Computed values

r2SCAN+rVV10 predicts that a surface Ru atom (bonded to 9 Ru, and to O of the adsorbate; 0.1 Å above the adsorbate-free surface's top heavy atom; one of 5 alike) beside reacted O3 (split into 3 × O (on Ru)) on bare Ru(0001) surface (coverage 0.99 per nm²) (remark: other products may be lower) has a minimum bond distance r_min(Ru–Ru) of 2.57 angstrom, a longest Ru–Ru bond of 2.85 angstrom and a ruthenium–oxygen bond distance to the adsorbate of 1.98 angstrom.